## orthorhombic Ta2HfSi6 (C222, #21)
PET-OMAD-S (machine-learned potential) results
Voigt–Reuss–Hill shear modulus: 116.1 GPa
isotropic Young's modulus in the Voigt–Reuss–Hill (VRH) scheme: 281.7 GPa
VRH Poisson's ratio: 0.214
aggregate compressional wave velocity V_P: 5.999 km s⁻¹
aggregate shear-wave velocity V_S: 3.620 km s⁻¹
θ_D from elastic constants: 485.7 K

## monoclinic NiCo6Fe (Pm, #6)
PBEsol results
formation energy per atom: 0.0 eV/atom

## orthorhombic SiGeN2F2 (Cmmm, #65), at 3 GPa
HSE06@PBE results
calculated E_g: 2.8 eV

## Li4SrN2 (I41/amd), -0.5% biaxial strain in the (001) plane
PBEsol results
reciprocal of the direction-averaged inverse hole effective mass: 4.211 mₑ
strain-induced change in total energy: 0.416 meV atom⁻¹
half-trace of the in-plane stress tensor (compression negative): -0.672 GPa

## trigonal SnTiS2Se2 (P3m1, #156), -3% biaxial strain in the (0001) plane, other dimensions held
PBE+D3(BJ) results
strain-induced change in total energy: 19.49 meV atom⁻¹
half-trace of the in-plane stress tensor (compression negative): -4.942 GPa

## cubic Pd3Ti (Pm-3m, #221), on the lattice of TiRh3
PBEsol results
mean Fermi velocity ⟨v_F⟩: 2.704 10⁵ m/s

## TaTiSi2 (R-3m)
r2SCAN results
electronic DOS g(E_F): 0.603 states/eV per atom
mean Fermi velocity ⟨v_F⟩: 4.806 10⁵ m/s

## CuZr (Pm-3m)
PBEsol results
lattice parameter a: 3.225 Å
density ρ: 7.663 g/cm3
mean distance to the closest neighbouring atom: 2.793 Å
shortest Cu–neighbor distance in the first coordination shell: 2.793 Å
largest Cu–ligand distance in the first coordination shell: 2.793 Å
measured: a = 3.262 Å (CsCl type); CuZr (amorphous, metallic glass): density 7.33 g/cm³